Task: estimate the ωB97M-V/SMD//B3LYP-D4 with 12 explicit outer waters result for the aqueous conversion of [WO4]²⁻ to [WO2(C2O4)(OH)2]²⁻ by uptake of one neutral C2H2O4 molecule (ligand, in any protonation state: oxalate) (remark: not checked against measurements, and ωB97M-V/SMD's mean absolute error on binding constants is 1.8 log units).
Answer: log10 of the equilibrium constant at 25 °C 12.6 and standard Gibbs energy of reaction at 25 °C -72.1 kJ/mol

Q: What does DLPNO-CCSD(T)/CBS//B3LYP-D4 plus ωB97M-V/SMD solvation with no outer waters give for the solution-phase exchange [Ge(OH)5]⁻ + C2H5NO2 ⇄ [Ge(C2H4NO2)(OH)4]⁻ + H2O (solvent: water) (ligand, in any protonation state: glycinate) (remark: not checked against measurements, and ωB97M-V/SMD's mean absolute error on binding constants is 8.1 log units)?
A: The log10 of the equilibrium constant at 25 °C is 2.5.